First-principles data

Formula  Space group  System  Method  Result
AlC2V (11-20)  P3m1  6.8 Å film  DFT (PBE)  ionization potential 4.28 eV
In2PAs  P-4m2  Si substituting for As, 1 in 8  SevenNet-0 (machine-learned potential)  ΔE_sub 1.04 eV